DFT results

Q: What does PBE give for AlGa5Sb6 (No. 8)?
A: The volume per atom is 30 Å3/atom.